Computed values

crystal; case; functional; remark; VBM relative to the vacuum level above [eV]; vacuum-aligned CBM (top-side vacuum reference) [eV]
4L WSe2 (AbA/BcB/AbA/BcB); sites lettered from the bottom, anions in capitals; optB86b-vdW; not checked against measurements; -5.090; -3.963